DFT results

Q: What does DFT-PBEsol give for randomly placed Al atoms on Cu sites in Cu (copper) (Fm-3m) (defect-to-lattice-site ratio 12.0:100)?
A: The density is 8.44 g/cm³ and the volume change from the perfect crystal with as many sites (uncertain by 0.5 points or more) is 3.3 %.

Q: What does r2SCAN+rVV10 give for polar orthorhombic (Pca21) HfO2 with N on 3.12% of the anion sites and F on 3.12% of the anion sites (fully relaxed Hf32O60N2F2 supercell)?
A: The density is 10.512 g/cm³ and the effective polar phonon frequency is 313 cm-1.

Q: What does r2SCAN+rVV10 give for polar orthorhombic (Pca21) ZrO2 with Sc on 6.25% of the cation sites and Mo on 3.12% of the cation sites (cell and ions relaxed to zero stress, single Zr29Sc2MoO64 SQS cell)?
A: The density is 5.928 g/cm³ and the effective polar phonon frequency is 300 cm-1.

Task: estimate the r2SCAN+rVV10 result for Hf0.5Zr0.5O2 (polar orthorhombic, Pca2_1) co-doped with Al on 3.12% and Ga on 3.12% of cation sites, with charge-compensating vacancies on 1.56% of the O sublattice (cell and ions relaxed to zero stress, single Hf15Zr15AlGaO63 SQS cell).
Answer: density 8.031 g/cm³ and effective polar phonon frequency 290 cm-1

Q: What does r2SCAN+rVV10 give for Pca2₁ ZrO2 with 6.25% Lu on cation sites, compensated by vacancies on 1.56% of O sites (film orientation (111), 0% biaxial strain, Zr30Lu2O63 simulation cell, one quasi-random structure)?
A: The density is 6.221 g/cm³ and the effective polar phonon frequency is 301 cm-1.

Task: estimate the r2SCAN+rVV10 result for polar orthorhombic (Pca21) ZrO2 with Y on 6.25% of the cation sites, Ce on 3.12% of the cation sites and compensating vacancies on 1.56% of the O sites (stress-free, one quasi-random Zr29Y2CeO63 cell).
Answer: density 5.983 g/cm³ and effective polar phonon frequency 293 cm-1

Q: What does rev-vdW-DF2 give for solid Ti(dme)Cl4 (molecular crystal in the I-42d structure, primitive cell of 4 formula units)?
A: The density is 1.780 g/cm³, the lattice constant a is 9.448 Å and the lattice constant c is 23.394 Å.

Q: What does DFT-PBEsol give for randomly placed Si vacancies in TiSi (titanium monosilicide) (Pnma) (defect-to-lattice-site ratio 3.1:100, corresponding to 6% of the silicon positions)?
A: The density is 4.28 g/cm³ and the volume change from the perfect crystal with as many sites (uncertain by 0.5 points or more) is -0.9 %.

Q: What does DFT-PBEsol give for randomly placed interstitial O atoms in intermetallic Ru2Al3 (I4/mmm) (defect-to-lattice-site ratio 3.0:100)?
A: The density is 6.87 g/cm³ and the volume change from the perfect crystal with as many sites (uncertain by 0.5 points or more) is 2.3 %.

Task: estimate the r2SCAN+rVV10 result for La-substituted wurtzite Ga0.75Sc0.25N (16.7% cation-site substitution) (cell and ions relaxed to zero stress, single Ga28Sc12La8N48 SQS cell).
Answer: density 5.518 g/cm³, effective polar phonon frequency (perpendicular to c) 441 cm-1 and effective polar phonon frequency (along c) 389 cm-1

Q: What does DFT-PBEsol give for randomly placed Nb vacancies in Al3Nb (I4/mmm) (D022 structure, 6.2 per 100 lattice sites, or 25% of the Nb sites)?
A: The density is 4.03 g/cm³ and the volume change from the perfect crystal with as many sites (uncertain by 0.5 points or more) is -1.0 %.

Task: estimate the r2SCAN+rVV10 result for polar orthorhombic (Pca21) ZrO2 with S on 3.12% of the anion sites (fully relaxed Zr32O62S2 supercell).
Answer: density 5.993 g/cm³ and effective polar phonon frequency 298 cm-1